DFT results

| crystal | symmetry | theory | result |
|---|---|---|---|
| ordered Ca₂Ge₀.₅Si₀.₅O₄(100) surface | P2₁/m, #11 | band alignment in G0W0 (on r²SCAN's bands) | ionisation energy of the most stable surface (G₀W₀) 6.44 eV; EA (G0W0, most stable surface) -0.35 eV |
| Zn₂BaSi₂ | I4/mmm, #139 | r²SCAN | density ρ 5.27 g/cm3; signed distance to the hull of all other phases (positive above) -15 meV/atom; cohesive energy 3.21 eV/atom; electronic DOS g(EF) 0.16 per eV per atom |